{"formula": "GeSb2S4", "sg": "R3m", "case": "+1.6% biaxial strain in the (0001) plane", "xc": "rev-vdW-DF2", "strain perpendicular to the (0001) plane [%]": -1.748}
{"formula": "Co6MoTi", "sg": "#187", "case": "biaxially strained by -1% in the (0001) plane", "xc": "r²SCAN", "strain perpendicular to the (0001) plane [%]": 0.597}
{"formula": "Hf4ZrS9Te", "sg": "P3m1", "case": "+0.5% biaxial strain in the (0001) plane", "xc": "r²SCAN+D3(BJ)", "strain perpendicular to the (0001) plane [%]": -0.204}
{"formula": "SnCu2Zr", "sg": "#194", "case": "biaxially strained by -2.4% in the (0001) plane", "xc": "r²SCAN", "strain perpendicular to the (0001) plane [%]": 2.250}
{"formula": "Al5Ga3P7As", "sg": "#160", "case": "biaxially strained by +1.5% in the (0001) plane", "xc": "HSE06", "strain perpendicular to the (0001) plane [%]": -0.635}
{"formula": "SnPdTe3Se", "sg": "P3m1", "case": "+0.75% biaxial strain in the (0001) plane", "xc": "r²SCAN", "strain perpendicular to the (0001) plane [%]": -1.214}
{"formula": "ZnHg3S2Te2", "sg": "#156", "case": "biaxially strained by -1.2% in the (0001) plane", "xc": "r²SCAN", "strain perpendicular to the (0001) plane [%]": 0.889}
{"formula": "rhombohedral S", "sg": "#148", "case": "biaxially strained by +1.5% in the (0001) plane", "xc": "HSE06+D3", "strain perpendicular to the (0001) plane [%]": -0.983}
{"formula": "GaAlZn4O7", "sg": "#194", "case": "biaxially strained by +3% in the (0001) plane", "xc": "r²SCAN", "strain perpendicular to the (0001) plane [%]": -2.222}
{"formula": "WY6S12", "sg": "#148", "case": "biaxially strained by -0.8% in the (0001) plane", "xc": "HSE06", "strain perpendicular to the (0001) plane [%]": 0.835}
{"formula": "Ni9Pt2Co", "sg": "#164", "case": "biaxially strained by -0.5% in the (0001) plane", "xc": "PBEsol", "strain perpendicular to the (0001) plane [%]": 0.335}
{"formula": "ZnSiO3", "sg": "R32", "case": "-1.5% biaxial strain in the (0001) plane", "xc": "PBEsol", "strain perpendicular to the (0001) plane [%]": 0.868}
{"formula": "AuAgCl6", "sg": "P312", "case": "+1.5% biaxial strain in the (0001) plane", "xc": "HSE06", "strain perpendicular to the (0001) plane [%]": -1.035}
{"formula": "VWTa2Te8", "sg": "#156", "case": "biaxially strained by +1.6% in the (0001) plane", "xc": "r²SCAN+rVV10", "strain perpendicular to the (0001) plane [%]": -1.270}
{"formula": "1T-HfTe2", "sg": "P-3m1", "case": "-2.4% biaxial strain in the (0001) plane", "xc": "r²SCAN+D3(BJ)", "strain perpendicular to the (0001) plane [%]": 1.134}
{"formula": "NiCuRb2Cl6", "sg": "#164", "case": "biaxially strained by +2% in the (0001) plane", "xc": "r²SCAN", "strain perpendicular to the (0001) plane [%]": -0.518}
{"formula": "GeSb6S10", "sg": "#166", "case": "biaxially strained by -3% in the (0001) plane", "xc": "r²SCAN+rVV10", "strain perpendicular to the (0001) plane [%]": 2.777}
{"formula": "InGeP", "sg": "P3m1", "case": "-1.5% biaxial strain in the (0001) plane", "xc": "HSE06", "strain perpendicular to the (0001) plane [%]": 0.727}
{"formula": "Na2Ta2Se3S", "sg": "P3m1", "case": "+2% biaxial strain in the (0001) plane", "xc": "HSE06", "strain perpendicular to the (0001) plane [%]": -1.118}
{"formula": "In3Ga4Sb4As3", "sg": "R3m", "case": "+3.6% biaxial strain in the (0001) plane", "xc": "r²SCAN", "strain perpendicular to the (0001) plane [%]": -1.777}
{"formula": "Al2Ga4As3Sb3", "sg": "#156", "case": "biaxially strained by -1.5% in the (0001) plane", "xc": "r²SCAN", "strain perpendicular to the (0001) plane [%]": 0.655}
{"formula": "CrNa2O4", "sg": "#148", "case": "biaxially strained by -1% in the (0001) plane", "xc": "r²SCAN", "strain perpendicular to the (0001) plane [%]": 0.676}
{"formula": "PbMg2Cl6", "sg": "#162", "case": "biaxially strained by +3% in the (0001) plane", "xc": "HSE06", "strain perpendicular to the (0001) plane [%]": -3.467}
{"formula": "2H-TaS2", "case": "biaxially strained by +0.5% in the (0001) plane", "xc": "r²SCAN+D3(BJ)", "strain perpendicular to the (0001) plane [%]": -0.130}